DFT results

When GaCr3N (space group #11) is calculated with r2SCAN, the average QTAIM charge of Cr is 0.79 e, the average QTAIM charge of Ga is -0.72 e and the average QTAIM charge of N is -1.64 e.